Computed values

crystal  space group  theory  remark  energy of mixing from MgCdS2 and MgCdSe2 in the Pmmn structure [meV/atom]
CdMgSeS  Pmm2, no. 25  r2SCAN+D4  doubtful: it includes the strain energy of another functional's geometry  18.49